Calculations on a single silicon atom on the (110) face of tantalum with r2SCAN+rVV10 yield an adatom–Ta bond length (shortest) at the most stable site of 2.46 angstrom, a height h at the preferred adsorption site, above the top atom of the clean surface of 1.54 angstrom, a net Bader charge at the lowest-energy adsorption site of -0.86 e and an unsigned Hirshfeld spin moment of the adatom in its ground-state adsorption site of 0.00 μ_B.